DFT results

Formula	Symmetry	Case	observed	Theory	Result
tetragonal HfAu	#129	-	a = 3.46 Å (TiCu type (B11))	DFT-PBEsol	mass density 16.64 g/cc; mean nearest-neighbour distance 2.822 angstrom; unit-cell parameter a 3.461 angstrom; unit cell dimension c 6.258 angstrom; ⟨d$_{NN}$⟩ (Au site, 14-fold coordination) 3.077 angstrom
monoclinic ordered LiInS$_{0.5}$Te$_{1.5}$	#5	-	-	DFT-r2SCAN	electron effective mass 0.26 m_0
trigonal PbSi$_4$C$_4$Sn	#156	-	-	r²SCAN-L	cell volume per atom 14.5 Å^3/atom
monoclinic Cu$_2$CdGeSe$_3$Te	#8	[010] axis strained uniaxially by -0.5%	-	MACE-MPA-0 (machine-learned potential)	E$_{strained}$ − E$_{unstrained}$ 0.096 meV/atom; stress along the uniaxial loading direction (positive for tension) -0.243 GPa
rhombohedral Ga$_2$AlB$_2$P$_5$	#160	-	-	DFT-PBEsol	B$_0$ 104 GPa
cubic Cu$_2$Si	#225	keeping the Cu$_2$Ge lattice	-	DFT-HSE06	DOS near E$_F$ (about ±0.2 eV) 0.329 states/eV per atom; average electron speed at the Fermi level 12.15 10⁵ m/s
cubic NaSrP	#216	-	-	DFT-PBEsol	electron effective mass 0.21 m_0
tetragonal Ta$_4$Mn	#87	-	-	DFT (LDA)	computed band gap 0.00 eV